Calculated properties

Calculations on V_O–N complex near the a-La2O3/a-HfO2 interface (0.5 Å from interface 1 on the amorphous HfO2 side) with HSE06 hybrid DFT (remark: one site in one model; a metastable level; includes a wider rearrangement of the stack; this method missed its lab check) yield a transition level above valence band of amorphous La2O3 (+3/+2) of 2.39 eV, a transition level above valence band of amorphous La2O3 (+2/+1) of 1.19 eV and a transition level above valence band of amorphous La2O3 (+1/0) of 2.18 eV.
Calculations on missing O atom near the interface of amorphous La2O3 with amorphous SiO2 (1.6 Å from interface 1 on the amorphous SiO2 side) with HSE06 hybrid DFT (remark: one site in one model; a metastable level; the defect moves or rebonds away from this site; a nearby site is lower; a lower state of another sort isn't counted; this method missed its lab check) yield a transition level above valence band of amorphous La2O3 (+2/+1) of 4.34 eV.